Task: estimate the RPBE//rev-vdW-DF2 result for SiH2I2* → SiH2I* + I* on the Si-terminated C54 TiSi2(111) surface with 5.9 I/nm² preadsorbed (surface cell area 1.36 nm²) (remark: the layer has a lower arrangement that the search missed; the surface itself rearranges).
Answer: apparent activation energy relative to the gas-phase reactant 2.62 eV

Q: What does r²SCAN give for N_O with added H near the a-HfO2/a-In3GaZn2O8 interface (at a depth of 2.6 Å in amorphous In3GaZn2O8 from interface 1) (remark: one site in one model; includes a wider rearrangement of the stack; its depth differs with its charge; the passivant doesn't stay bonded at the defect; a nearby site is lower; a lower state of another sort isn't counted; not checked against measurements)?
A: The passivation energy with respect to molecular H2 for EF at midgap of amorphous In3GaZn2O8 (exothermic < 0) is -1.00 eV.

Q: What does RPBE at r²SCAN's lattice give for H in an interstitial position paired with F on the O site (H_i–F_O) in polar orthorhombic HfO2 (space group #29) (charge -2, at a 3-fold site of O, C1 symmetry, local vibrational mode: the 3rd highest of 3)?
A: The harmonic mode frequency ω (96-site supercell, Brillouin zone sampled at one point) is 859 cm-1.

Q: What does ωB97X-D3(BJ) give for gaseous YH(NEtMe)2 (name: bis(ethylmethylamido)hydridoyttrium)?
A: The E_ZPE is 6.121 eV.

Q: What does rev-vdW-DF2//r²SCAN+rVV10 give for the reaction Ga-O-H* + Sn(NMe2)4 → Ga-O-Sn(NMe2)3* + HNMe2 (next cycle's ligand exchange; following O-H* + GaMe3 → O-GaMe2* + CH4 and then O-GaMe2* + H2O → O-GaMe(OH)* + CH4 and then O-GaMe(OH)* + H2O → O-Ga(OH)2* + CH4; the grafted Ga is bonded to one O and one OH of the surface) on α-cristobalite SiO2(101) with 4.9 single silanols per nm² (1.63 nm² cell) (remark: r2SCAN+rVV10 missed its lab check on barriers; a barrierless path may exist; a lower path may exist; the starting surface has a lower form)?
A: The E(TS) − E(adsorbed reactants) is 0.34 eV, the transition-state energy relative to the separated reactants is -1.52 eV, the Ea,rev (from adsorbed products) is 0.97 eV and the overall Ea (max. rise from any state to a later state, incl. desorption) is 1.11 eV.

Task: estimate the transition-state theory with Eckart tunneling on ωB97M-V//ωB97X-D3(BJ) result for TiBr4 + In(CH3)3 → Ti(CH3)Br3 + In(CH3)2Br (gas-phase ligand exchange) (remark: not checked against measurements; part of the path wasn't followed, so the barrier may be higher).
Answer: common logarithm of the high-pressure limiting rate coefficient in cm³ molecule⁻¹ s⁻¹ at 100 °C -16.8, common logarithm of the high-pressure limiting rate coefficient in cm³ molecule⁻¹ s⁻¹ at 200 °C -16.5, common logarithm of the high-pressure limiting rate coefficient in cm³ molecule⁻¹ s⁻¹ at 300 °C -16.2 and common logarithm of the high-pressure limiting rate coefficient in cm³ molecule⁻¹ s⁻¹ at 400 °C -16.0

Task: estimate the r²SCAN result for Ta on the Si site at the coincidence interface between tetragonal MoSi2(110) and Ti-terminated TiN(111) (Γ = 1/0.71 atoms/nm², 4:9 interface supercell, twisted by 0.1°, TiN lattice strained 0.9% and 0.6%) (remark: not checked against measurements; an idealized interface, with no sites tried inside the TiN).
Answer: energy change on moving the solute from a substitutional site in bulk MoSi2 to the most stable segregation site -1.12 eV

Q: What does r²SCAN ΔSCF on r²SCAN+rVV10 geometries give for a surface Ru atom (bonded to 9 Ru, and to Br and Ti of the adsorbate; 1.2 Å below the adsorbate-free surface's top heavy atom) beside intact adsorbed TiBr4 on Ru(0001), with a quarter layer of O in hcp hollows (2×2) (coverage 0.99 per nm²) (remark: its lab check passed, but had no case like this; partly dissociated, with a bond stretched by over 18%; at best metastable, as a reacted form is lower; a bond of the surface opens)?
A: The Ru 3d5/2 core-level binding energy relative to EF (calibrated against one experimental peak) is 279.76 eV, the XPS chemical shift of Ru 3d5/2 from the substrate component is -0.23 eV, the Ru 3d5/2 initial-state shift vs. the substrate line is -0.22 eV and the Ru 3d5/2 core-level shift from the substrate line (final-state part only) is -0.01 eV.

Q: What does r²SCAN give for an O atom (bonded to 3 In; to 2 In and 1 Ga without the defect; 2.89 Å from the defect) at interstitial H (charge -1; as a hydroxyl; nearest metals In at 2.5 Å, In at 2.5 Å, Zn at 2.9 Å, In at 2.9 Å and Zn at 3.0 Å) in amorphous In-Ga-Zn oxide (In:Ga:Zn = 2:1:3) (remark: not checked against measurements; a learned potential made the glass; metals trap two of the electrons, and in HSE06 such forms are almost never as stable as charge +1; includes a lasting rearrangement of the glass; without the cell's charged background, about 0.2 eV higher per unit of positive charge; with the core hole its sign may differ)?
A: The initial-state O 1s core-level shift (CLS) from the mean O binding energy in the defect-free film is -0.78 eV and the ΔEB(O 1s, initial state) with respect to the same site in the defect-free cell is -0.87 eV.

Task: estimate the HSE06-D3(BJ)//r²SCAN+rVV10 result for the etch step (*Si)(*SiH)SiI2 + I2(g) → (*Si)SiI3 + *SiHI (I2 breaking the Si-Si chain bond; once the site has reacted with 1 HI) on slab of Si(110) whose top-layer atoms are each capped with one H (1.25 nm² surface cell) (remark: its k-points omit Γ, so the gap may be too wide).
Answer: calculated band gap of the thin slab before the reaction step, including surface states 2.21 eV, vacuum-aligned HOMO level of the starting slab -5.83 eV and E_LUMO (slab, before reaction, vs. vacuum) -3.62 eV

Task: estimate the DD-PBE0 on HSE06 geometries result for S on the O site (SO) in baddeleyite (O2Zr) (charge -1, spin 1/2, on the O site with 3 Zr at a mean 2.09 Å, about C1 symmetry, nucleus: Zr with 7 O at 2.03 to 2.32 Å, 4.0 Å from the atom with the most spin).
Answer: atomic spin population (Voronoi partitioning) 0.027 electrons

Task: estimate the harmonic transition-state theory on optB88-vdW//rev-vdW-DF2 result for dissociation of adsorbed SiH3CH3 into SiH2CH3* and H* on Si-terminated NbSi2(10-12) bearing 7.8 CH3O per nm² (surface cell area 1.53 nm²) (remark: the same calculation in rev-vdW-DF2 missed its lab check on clean surfaces' barriers; the surface itself rearranges; the layer rearranges into a higher form than its reference, and a lower one may exist; the barrier may be far too high, as the top wasn't joined to the reactant; no saddle, as the path falls straight to the products).
Answer: log10(reaction probability per collision from the gas) at 300 °C, site blocking by the layer ignored -12.9

Q: What does r²SCAN+rVV10 on rev-vdW-DF2 geometries give for an ordered monolayer of the amine C10H6F17N (R-NH2 → RNH2*, R = 1H,1H,2H,2H-perfluorodecyl) on (111) face of bare aluminum (areal density 2.42 nm⁻², 1-molecule supercell) (remark: not checked against measurements)?
A: The bare-substrate work function is 4.16 eV.

Task: estimate the r²SCAN molecular dynamics result for the recoil ejection of Cu from the surface of initially bare Cu(111), then modified (added O: 13.7 per nm²) (kick along the outward normal to the Cu atom, which has 4 Cu-Cu and 2 Cu-O bonds to the surface and lies 0.93 Å below the highest atom, 0.66 nm² cell at 0 K, one trajectory after a recoil of 7.974 eV).
Answer: normal kinetic energy of the Cu atom at 10.49 fs 7.02 eV, normal kinetic energy of the Cu atom at 22.53 fs 5.91 eV, normal kinetic energy of the Cu atom at 35.57 fs 5.07 eV, normal kinetic energy of the Cu atom at 47.34 fs 4.39 eV, normal kinetic energy of the Cu atom at 62.7 fs 3.55 eV and normal kinetic energy of the Cu atom at 79.8 fs 2.62 eV

Q: What does HSE06 + one-dimensional multiphonon theory give for Fe on the La site (FeLa) in hexagonal La2O3 (total magnetic moment 5 μB for q = 0 and 4 μB for q = -1) (remark: the carrier changes its orbital on the way; one vibration describes it poorly; the host also self-traps holes; other routes probably dominate; such values missed their lab check badly, and real capture can be far faster)?
A: The direct multiphonon hole capture cross-section at 300 K, charge state -1 is 1.7e-21 cm², the direct multiphonon hole capture cross-section at 150 K, charge state -1 is 2.9e-22 cm², the direct multiphonon hole capture cross-section at 450 K, charge state -1 is 1.2e-20 cm², the nonradiative hole capture coefficient at 300 K, direct multiphonon emission, for a centre initially in charge state -1 is 1.3e-14 cm³/s and the thermal activation energy of σp near 300 K, hole capture by the defect in charge state -1 is 0.11 eV.

Q: What does r²SCAN with semicore states give for an O atom (bonded to 2 Ga and 2 Zn at 1.84 to 2.47 Å) in a-GaZnO (Ga:Zn = 2:1) (quenched, defect-free, sample ID 5) (remark: such values missed their lab check; a learned potential made the glass)?
A: The ¹⁷O quadrupole coupling constant (C_Q) is 3.10 MHz.

Task: estimate the r²SCAN+rVV10 result for polar orthorhombic (Pca21) Hf0.25Zr0.75O2 with Ca on 6.25% of the cation sites and compensating vacancies on 3.12% of the O sites (stress-free cell, one SQS of composition Zr23Hf7Ca2O62, uniform +P to -P reversal, polar ↔ spacer layers).
Answer: V/N_cation at the transition state 34.12 Å^3 and calculated electronic band gap (at the transition state) 4.1 eV

Task: estimate the r²SCAN result for cleavage along the (11-20) plane of MoP (space group #187) (structure type WC, layer spacing d = 1.62 Å at the cleavage plane, two Mo–P-terminated surfaces).
Answer: surface broken bond density Db 22.4 per nm² and longitudinal elastic constant normal to the plane 366 GPa

Q: What does r²SCAN ΔSCF on HSE06 geometries give for an added F atom (bonded to 1 Al at 1.70 Å; 0.9 Å into the amorphous Al2O3 from the interface) at an As dangling bond (backed by one As, one Ga and one In) with added F (charge -2; at the interface) in a stack of Al2O3 on In0.5Ga0.5As(001) with As termination (remark: atoms' shifts narrowly missed their lab check; one small model of the interface; the alloy is an ordered stand-in; the passivant doesn't stay bonded at the defect; the defect has rebonded away from its first site)?
A: The F 1s BE referenced to the In0.5Ga0.5As VBM (calibrated to a single experimental peak) is 683.34 eV.

Q: What does r²SCAN give for a Zn atom (bonded to 5 O; 3.76 Å from the defect) at an O vacancy (charge +2; the missing O was bonded to 2 In, 1 Ga and 1 Zn; nearest metals In at 2.3 Å, In at 2.6 Å, Zn at 2.7 Å, Ga at 2.7 Å and In at 3.4 Å) in In-Ga-Zn oxide (amorphous, 2:3:1 metal atomic ratio) (remark: such values missed their lab check; a learned potential made the glass)?
A: The ⁶⁷Zn quadrupolar coupling constant C_Q is 27.0 MHz and the EFG asymmetry parameter η is 0.87.

Task: estimate the PBEsol ΔSCF on r²SCAN geometries result for Y on the Zr site paired with La on the Zr site (YZr–LaZr) in ordered Hf0.5Zr0.5O2 (space group #7) (polar orthorhombic phase, Hf and Zr in alternate (001) planes, charge 0, atom: O with 1 O at 1.50 Å, 1 Zr at 2.20 Å, 1 Y at 2.32 Å and 1 Hf at 2.38 Å, 2.3 Å from the defect) (remark: such values missed their lab check; less sure, as charge may have moved towards the hole).
Answer: ΔEB(O 1s) relative to the same site in the perfect lattice 2.71 eV and O 1s core-level shift with respect to the site-averaged pristine bulk value 2.48 eV

Task: estimate the ωB97M-V//ωB97X-D3(BJ) result for Co(CF3)(CO)4 → Co(CO)4 + CF3 (gas phase) (remark: not checked against measurements; the double hybrid and the other functionals disagree).
Answer: ΔE_diss(0 K) 2.20 eV

Task: estimate the r²SCAN result for a Zn atom (bonded to 4 O; 2.62 Å from the defect) at interstitial H (charge +1; as a hydroxyl; nearest metals Zn at 2.4 Å, Zn at 2.4 Å, Zn at 2.6 Å, Zn at 2.6 Å and In at 2.7 Å) in amorphous In-Zn oxide (In:Zn = 1:5) (remark: such values missed their lab check; a learned potential made the glass).
Answer: ⁶⁷Zn quadrupolar coupling constant C_Q 16.8 MHz and EFG asymmetry parameter η 0.55

Task: estimate the r²SCAN result for O at an interstitial site near the interface between (1-100)-oriented 4H-SiC and its SiO2 overlayer (4.7 Å deep in a-SiO2 from interface 2, 1 O + 1 Si bonded in charge state 0, 2 Si bonded in charge state -2) (remark: one site in one model; the same calculation in HSE06 missed its lab check).
Answer: Et − Ev (0/-1), 4H-SiC 0.71 eV and Et − Ev (-1/-2), 4H-SiC 1.02 eV

Q: What does RPBE//rev-vdW-DF2 give for the reaction SiH4* + Cl* → SiH3* + HCl* on Si-terminated NiSi2(111) precovered with 9.5 Cl per nm² (1.15 nm² cell) (remark: the barrier may be too high, as the path starts above the reactants' lowest state; the surface itself rearranges; the layer rearranges into a higher form than its reference, and a lower one may exist; the clean surface's value is doubtful; it binds differently on the clean surface)?
A: The difference in gas-referenced transition-state energy between the covered and clean surfaces (covered − clean) is 3.75 eV.

Q: What does RPBE//r²SCAN+rVV10 give for the reaction 1/2 Cl2(g) → Cl(surface) on ZrN(100) surface carrying 4.8 adsorbed chlorine atoms per nm², with no adsorbates beforehand (0.84 nm² surface cell) (remark: not checked against measurements)?
A: The average reaction energy from zero to this coverage is -2.66 eV and the mean energy change of the reaction on going from 2.4 nm⁻² to this coverage is -2.48 eV.

Task: estimate the r²SCAN on r²SCAN+rVV10 geometries result for the reaction Si-O + H2S → Si-SH + H-O of one molecule with one Si-O bond in HfSiO4 (amorphous) (single 1.61 Å Si–O bond, a low-TS, low-product choice, attacked Si linked to 4 O, leaving O linked to 1 Si and 1 Hf at an angle of 137° to the bond) (remark: the same calculation in r2SCAN+rVV10 missed its lab check on reaction energies; a learned potential made the glass; other bonds change too; the search is unsure in glasses with a metal; the attacked bond doesn't fully break).
Answer: energy of reaction from the separated gas molecule and glass, negative when energetically favored 0.21 eV

Task: estimate the r²SCAN-D4/SMD//B3LYP-D4 result for the aqueous cleavage of the Si-N bond of Si(NHSiH3)2(OH)-NHSiH3 (a cluster model of silicon nitride) by water (helped by acetic acid) (3 further explicit waters, etchant at 1 mol/L, associative path) (remark: this method missed its lab check).
Answer: Gibbs energy change ΔG for forming the prereaction complex from the separated reactants at 25 °C 14.8 kJ mol⁻¹, relative Gibbs energy of TS1 (Si-O bond forming and H transfer, 25 °C, separated reactants taken as zero) 56.2 kJ mol⁻¹, free energy ΔG of the reaction intermediate referenced to infinitely separated reactants (adduct, 25 °C) 22.2 kJ mol⁻¹ and relative Gibbs energy of the post-reaction complex (25 °C, separated reactants as zero) -20.9 kJ mol⁻¹

Task: estimate the PBEsol on r²SCAN geometries result for vacancy-assisted La migration in AlRh (space group #221) (occupying the Al lattice site, associated with a missing Al atom) (remark: the same calculation in r2SCAN missed its lab check; an upper bound).
Answer: activation energy of diffusion at a fixed vacancy concentration 1.65 eV

Q: What does TASK give for V_O near the a-SiO2/β-Ga2O3(010) interface (4.3 Å from interface 1 in a-SiO2, coordinated by 2 Si) (remark: one site in one model; a metastable level in HSE06; a nearby site is lower; a lower state of another sort isn't counted; not converged with the cell's size; the same calculation in HSE06 missed its lab check)?
A: The (+2/+1) defect level above EV of β-Ga2O3 is 2.33 eV.

Task: estimate the CCSD(T)//ωB97X-D3(BJ) result for the gas-phase dissociative ionization e⁻ + PH2(SMe) → PH2 + SMe⁺ (rearranged) + 2 e⁻ (remark: not checked against measurements).
Answer: thermodynamic threshold energy at 0 K 10.56 eV

Task: estimate the HSE06 on r²SCAN geometries result for a Zn atom (bonded to 4 O; 3.51 Å from the defect) at interstitial H (charge -1; as H on metal; nearest metals Zn at 1.7 Å, Zn at 1.7 Å, Ga at 3.1 Å, Ga at 3.2 Å and Ga at 3.4 Å) in a-GaZnO (Ga:Zn = 1:1) (remark: such values missed their lab check; a learned potential made the glass; usually not the lowest form at this charge).
Answer: ⁶⁷Zn quadrupolar coupling constant C_Q 23.8 MHz